Compound  Symmetry  Case  Method  Remark  Result
reaction Al(CH3CH(CH2)CH3)(acac)* → Al(CH3CH(CH2)CH3)* + acac* on Al/Cu-terminated θ-CuAl2(101)  -  acac: acetylacetonate  RPBE//rev-vdW-DF2  this method puts whole depositions too far uphill  Δ$_r$E for separately adsorbed species 0.17 eV
single Mo interstitial in amorphous SiOₓ, x = 1.75  -  q = +1 e, averaged over the simulation cells  DFT-r2SCAN  not checked against measurements; the glass is a bond-switching model  migration energy barrier to a distance of 10 Å, referenced to the lowest site 1.15 eV
the gas-phase protolysis MoO(OH)2Cl2 + H2O → MoO(OH)3Cl + HCl  -  -  ωB97X-D3(BJ)  -  r(Mo–Cl) of the reacting bond in the first reactant 2.38 angstrom; first-reactant Mayer bond order for the Mo–Cl bond that undergoes reaction 0.87; Hirshfeld atomic charge on molybdenum in reactant 1 0.92 e; r(H-O) for the reacting bond of reactant 2 0.96 angstrom; Mayer's bond order for the reacting hydrogen-oxygen bond in the second-listed reactant 1.00
surface dissociation step RuHCl3* + * → RuCl3* + H* on Al/Ru-terminated RuAl(110)  -  -  optB88-vdW//rev-vdW-DF2  the same calculation in rev-vdW-DF2 missed its lab check  E$_a$ from the adsorbed reactant 0.46 eV
C  Fd$\bar{3}$m  Lomer edge dislocation with an He interstitial, Burgers vector 1/2⟨110⟩, line along ⟨110⟩, glide plane (001), core structure: 5/7 ring, one defect per 10.1 Å of line  HSE06 on r²SCAN geometries  not checked against measurements; the crystal between the cell's cores is strongly sheared  lowest-formation-energy charge state in the dislocation core, E$_F$ at midgap 0.00 e; thermodynamically stable defect charge state in bulk, midgap Fermi level 0.00 e; charge transition level ε(0/-1) at the dislocation core, relative to the bulk VBM 4.01 eV
N-vacancy–2F complex near the interface of a HfO$_2$ overlayer on GaN(0001)  -  Ga-face GaN(0001)/HfO$_2$, interface no. 1, 1.5 Å on the GaN side  DFT-HSE06  one site in one model; shallow levels aren't counted; includes a wider rearrangement of the stack  defect charge q stable over the whole GaN bandgap 1 e
the reaction Al(CH3)2Cl* → Al(CH3)2* + Cl* on Al-terminated γ-TiAl(110) precovered with 17.5 Al per nm²  -  1.37 nm² cell  rev-vdW-DF2  this method missed its lab check on clean surfaces' barriers  energy of the activated complex relative to the reactant in the gas phase -0.79 eV; transition-state destabilisation relative to the clean surface, both energies referenced to the gas (positive = less stable) 0.31 eV
a-InZnO (In:Zn = 1:3)  -  O atom (bonded to 1 In and 2 Zn at 1.91 to 2.05 Å), quenched sample no. 6, free of defects  LAK on r²SCAN geometries  such values missed their lab check; a learned potential made the glass  C_Q(¹⁷O) 3.75 MHz
O vacancy with added N near the interface of Al$_2$O$_3$ on GaAs(001) terminated by Ga  -  0.1 Å into the amorphous Al2O3 from interface 1, the upper cation-terminated (001) face of GaAs against Al2O3  DFT-r2SCAN  one site in one model; includes a wider rearrangement of the stack; a lower structure may be missing; not checked against measurements  binding energy relative to an isolated N atom (positive if bound) with the Fermi level at the valence band maximum of GaAs 3.22 eV; nitrogen binding energy referenced to the isolated atom (Fermi energy at the center of the GaAs bandgap, positive if favorable) 4.50 eV; energy gain on capture of a neutral N atom from vacuum (Fermi level at the GaAs conduction-band minimum, positive if exothermic) 5.78 eV
short-circuited MoN(0001)/ZnO(0001)/MoN(0001) capacitor with a wurtzite film and N-terminated electrodes  -  NiAs-structure MoN strained onto a film of 8 cation planes, atomically abrupt contacts, single-domain state, plane numbering follows the polarization direction  r²SCAN+rVV10  not checked against measurements; an electrode reconstructed  DOS(E$_F$) of cation plane 1 0.25 per eV per cation; DOS(E$_F$) of cation plane 2 0.33 per eV per cation; DOS(E$_F$) of cation plane 3 0.11 per eV per cation; DOS(E$_F$) of cation plane 4 0.050 per eV per cation; DOS(E$_F$) of cation plane 5 0.026 per eV per cation; DOS(E$_F$) of cation plane 6 0.017 per eV per cation
(010)-oriented β-Ga$_2$O$_3$ with a hydroxylated surface, 5.8 terminal and 5.8 bridge-bonded OH per nm²  -  reaction O-GaMe2* + OH → O-GaMe(OH)* + Me (ligand's substitution by a radical; following O-H* + GaMe3 → O-GaMe2* + CH4; the grafted Ga is bonded to one O and one OH of the surface), slab model with a 1.37 nm² lateral cell  RPBE//r²SCAN+rVV10  not checked against measurements  energy change on going from the separated reactants to the separated products -1.53 eV; reaction energy ΔE, separated reactants → separated products, at the most favorable site found -2.00 eV; E(adsorbed products) − E(separated reactants), before desorption -1.42 eV; energy of desorption of the gaseous product -0.11 eV
SiC  P6$_3$mc  P_C at the C core of the basal-plane 30° Shockley partial dislocation, 4H polytype, Burgers vector 1/3⟨1-100⟩, line along ⟨11-20⟩, glide plane (0001), core structure: glide set, with its core atoms paired along the line, one defect per 12.3 Å of line  HSE06 on r²SCAN geometries  not checked against measurements  lowest-formation-energy charge state in the dislocation core, E$_F$ at midgap 1 e; thermodynamically stable defect charge state in bulk, midgap Fermi level 1 e; charge transition level ε(+1/-1) at the dislocation core, relative to the bulk VBM 2.15 eV
ALD surface step MoOCl$_4$* + B* → MoOCl$_3$* + BCl* on Mo(321) with 16.2 nm⁻² of preadsorbed B  -  slab area 1.11 × 10⁻¹⁴ cm² per cell  r²SCAN+rVV10//rev-vdW-DF2  the same calculation in rev-vdW-DF2 missed its lab check on clean surfaces' barriers; it may split as it lands; the surface itself rearranges; the search may have missed a lower arrangement of the layer  E$_{TS}$ − E$_{IS}$, with the reactants adsorbed separately as the initial state 1.34 eV
bare GaN(10$\bar{1}$0)  -  gain peak (mostly the antisymmetric C-H stretch of CH3 bonded to N; the lower in wavenumber of 2 such) in the infrared difference spectrum (after less before, reacting groups only, field normal to the surface, 20 cm-1 line width) of the step SiMe3(NMe2) → SiMe3* + NMe2*, computational cell 1.0 nm² in area  r²SCAN+rVV10  not checked against measurements; the product may have lower forms  height-matched single-line IR intensity gained per simulation cell 42 km/mol
(0001) surface of β-Si$_3$N$_4$ bearing 6.0 NH$_2$ and 6.0 NH per square nanometer  -  band of the scissor of NH2 bonded to Hf and N (mixed with the scissor of NH2 bonded to Hf and Si; one mode per cell) at the reacting site after the step N-HfCl3* + N2H4 → N-HfCl2(NHNH2)* + HCl (earlier: HfCl4 binds at N-H and loses Cl as HCl), computational cell 1.5 nm² in area  r²SCAN+rVV10  the product may have lower forms  fraction of the band's vibrational character from the assigned motion 76 %
fluorinated α-Al$_2$O$_3$(0001) surface with 15.3 bridging F atoms per nm²  -  surface Al atom (bonded to 2 F and 3 O, and to C of the adsorbate; 0.8 Å below the adsorbate-free surface's top heavy atom) beside reacted CH2 (turned into CH2F (with F from the slab, on Al)), adsorbate coverage of 0.73 per nm²  PBEsol ΔSCF on r²SCAN+rVV10 geometries  its lab check passed, but had no case like this; its calibration, in a metal, may not carry over; other products may be lower  binding energy E$_b$ of the aluminum 2p3/2 level with respect to the vacuum level of the surface without adsorbates (calibrated to one measured line) 80.90 eV